Computed values

An O vacancy holding one H (charge 0; as H on metal; the missing O was bonded to 2 In and 1 Ga; nearest metals Ga at 1.8 Å, In at 2.2 Å, In at 2.4 Å, Ga at 3.3 Å and Zn at 3.3 Å) in low-density a-InGaZnO4 (ρ = 4.75 g/cm³) was studied in DFT-HSE06 (remark: not checked against measurements; a learned potential made the glass; it may ionize in a larger cell), where its E_q − ½(E_(q−1) + E_(q+1)) (> 0: charge state q never stable) equals 0.60 eV.